Computed values

| Formula | Symmetry | System | Functional | Result |
|---|---|---|---|---|
| Sr₂Ca₂BiSbO | I4mm | at T = 600 K | r2SCAN+rVV10 | median heat-carrier speed in the most thermally conductive direction 2.0 km/s; τ_median of heat carriers along the axis of largest κ 6.8 ps |
| CsFe₃(SeO₃)₂F₆ | P3̄m1 | at T = 300 K | r2SCAN+U | median group velocity vg of the heat carriers in the most thermally resistive direction 1.4 km/s; median lifetime of heat-carrying phonons along the direction of lowest thermal conductivity 15 ps |
| GeSiO4 | P3121 | at 600 K | DFT (r2SCAN) | median heat-carrier speed in the most thermally conductive direction 2.7 km/s; τ_median of heat carriers along the axis of largest κ 6.3 ps |
| Hg2Mo2O7 | P-1 | at 600 K | DFT (r2SCAN) | median group velocity vg of the heat carriers in the most thermally resistive direction 1.1 km/s; median lifetime of heat-carrying phonons along the direction of lowest thermal conductivity 3.7 ps |
| CsCrV₂O₇ | P2/c | at T = 600 K | r2SCAN+U | median group velocity vg of the heat carriers in the most thermally resistive direction 1.6 km/s; median lifetime of heat-carrying phonons along the direction of lowest thermal conductivity 9.6 ps |
| BaSi(BO₃)₂ | R3̄ | at T = 300 K | DFT (r2SCAN) | median group velocity vg of the heat carriers in the most thermally resistive direction 2.3 km/s; median lifetime of heat-carrying phonons along the direction of lowest thermal conductivity 18 ps |
| ZnAl₂SiO₆ | C2/c | at T = 300 K | DFT (r2SCAN) | median heat-carrier speed in the most thermally conductive direction 2.7 km/s; τ_median of heat carriers along the axis of largest κ 7.1 ps |
| Zr2TiS6 | C2/m | at 300 K | r2SCAN+rVV10 | median group velocity vg of the heat carriers in the most thermally resistive direction 2.0 km/s; median lifetime of heat-carrying phonons along the direction of lowest thermal conductivity 40 ps |
| BaCrSe₂F | P2₁/m | at T = 300 K | DFT (r2SCAN) | median heat-carrier speed in the most thermally conductive direction 1.7 km/s; τ_median of heat carriers along the axis of largest κ 5.4 ps |
| Cu₂NiGeO₄ | P2/m | at T = 600 K | r2SCAN+U | median heat-carrier speed in the most thermally conductive direction 4.2 km/s; τ_median of heat carriers along the axis of largest κ 20 ps |
| FeF₄ | P2₁/c | at T = 300 K | r2SCAN+U+rVV10 | median heat-carrier speed in the most thermally conductive direction 2.1 km/s; τ_median of heat carriers along the axis of largest κ 2.2 ps |
| Cs₂Li₃GaO₄ | Ibam | at T = 300 K | DFT (r2SCAN) | median heat-carrier speed in the most thermally conductive direction 1.8 km/s; τ_median of heat carriers along the axis of largest κ 1.9 ps |